CO on α-quartz SiO₂(0001) with 9.7 geminal silanols per nm² (molecular adsorption, coverage 0.70 nm⁻²) was studied in r²SCAN+rVV10, where its net QTAIM charge of the adsorbate equals 0.01 e and its adsorption-induced change in vacuum level, ΔE_vac equals -0.03 eV.